Calculated properties

We ran DFT (r2SCAN) on Cs2Mg2RhSb3O12 in P-4 and found that its density is 5.05 g/cm3, its energy above the lowest-energy combination of other phases is -11 meV per atom and its cohesive energy per atom is 4.47 eV atom⁻¹.